Al1 Se2 Y4 in #11, V_Y⁰ (next to 2 Al and 2 Se), 28 atoms/cell by HSE06 -> density of states within about 0.4 eV of the Fermi level 0.550 states/eV per atom
As1 Cu1 Sr1 in #194, Zn_Cu, 1 in every 8 substituted by r2SCAN+rVV10 -> substitution energy 0.48 eV
Co5 Nb1 Sc4(101) in #123, 12.1-Å-thick slab by PBEsol -> net moment 0.22 μB per atom
gamma-Si3N4 in #227, Mg_Si (6-fold site), Mg doping level: 16.7% by r2SCAN -> lattice constant a 7.858 Å, mean distance from the doped site to its 6 nearest neighbours 2.026 Å, change in volume per atom 5.007 %
Ba2 P1 Pd6 Si1 in #166 by r2SCAN+SOC -> density of states within about 0.4 eV of the Fermi level 0.349 states/eV per atom
Mg2 Rh2 Zn1(101) in #127, 13.2-Å-thick slab by r2SCAN -> work function 3.85 eV
Au2 Sn1 Sr1 Zn1(100) in #119, 8.8-Å-thick slab by HISS -> work function 3.90 eV
Cd3 S1 Te2(100) in #44, 11.1-Å-thick slab by PET-OMat-S+D3(BJ) (machine-learned potential) -> surface energy 0.39 J/m²